Calculated properties

Q: What does PET-OMat-S+D3(BJ) (machine-learned potential) give for As substituting for Se (site 5 of 5) in Zr2Sn3S5Se5 (P3m1) (1 in 15)?
A: The substitution energy is 2.1 eV.

Q: What does LDA give for a substitutional Pb impurity at the vanadium site in A15 V₃Ir (1 out of 24)?
A: The density of states within about 0.4 eV of the Fermi level is 0.865 states/eV per atom.